InGaZnO4 in a low-density amorphous state at 5.53 g/cm³, Ga atom (bonded to 4 O; 3.01 Å from the defect) at an O vacancy holding one H (charge -1; as H on metal; the missing O was bonded to 4 In; nearest metals In at 1.9 Å, In at 2.0 Å, In at 2.5 Å, In at 2.7 Å and Ga at 3.6 Å) by DFT (r2SCAN) (remark: not checked against measurements; a learned potential made the glass; metals trap two of the electrons, and in HSE06 such forms are almost never as stable as charge +1; includes a lasting rearrangement of the glass; without the cell's charged background, about 0.2 eV higher per unit of positive charge; with the core hole its sign may differ) => Ga 1s binding energy shift in the initial-state approximation, relative to the Ga mean in the pristine film -0.08 eV, initial-state Ga 1s core-level binding energy shift relative to the same atom in the defect-free structure -0.19 eV
amorphous In-Ga-Zn-O (In:Ga:Zn = 1:3:2), Ga atom (bonded to 4 O; 3.41 Å from the defect) at an O vacancy (charge 0; the missing O was bonded to 2 Ga and 1 Zn; nearest metals Ga at 1.5 Å, Ga at 1.8 Å, Zn at 2.7 Å, Ga at 3.4 Å and Zn at 3.5 Å) by DFT (r2SCAN) (remark: not checked against measurements; a learned potential made the glass; with the core hole its sign may differ) => Ga 1s binding energy shift in the initial-state approximation, relative to the Ga mean in the pristine film -0.02 eV, initial-state Ga 1s core-level binding energy shift relative to the same atom in the defect-free structure 0.07 eV
amorphous In-Ga-Zn-O (In:Ga:Zn = 2:2:1), Ga atom (bonded to 4 O; 3.33 Å from the defect) at interstitial H (charge -1; as H on metal; nearest metals In at 1.8 Å, Ga at 2.7 Å, In at 2.9 Å, Ga at 3.3 Å and Ga at 3.7 Å) by DFT (r2SCAN) (remark: not checked against measurements; a learned potential made the glass; usually not the lowest form at this charge; includes a lasting rearrangement of the glass; without the cell's charged background, about 0.2 eV higher per unit of positive charge; with the core hole its sign may differ) => Ga 1s binding energy shift in the initial-state approximation, relative to the Ga mean in the pristine film 0.09 eV, initial-state Ga 1s core-level binding energy shift relative to the same atom in the defect-free structure 0.01 eV
amorphous-phase Ga2O3, Ga atom (bonded to 4 O; 3.96 Å from the defect) at an O vacancy (charge +2; the missing O was bonded to 3 Ga; nearest metals Ga at 1.9 Å, Ga at 2.0 Å, Ga at 2.1 Å, Ga at 2.7 Å and Ga at 2.9 Å) by DFT (r2SCAN) (remark: not checked against measurements; a learned potential made the glass; without the cell's charged background, about 0.2 eV higher per unit of positive charge; with the core hole its sign may differ) => Ga 1s binding energy shift in the initial-state approximation, relative to the Ga mean in the pristine film 0.03 eV, initial-state Ga 1s core-level binding energy shift relative to the same atom in the defect-free structure 0.22 eV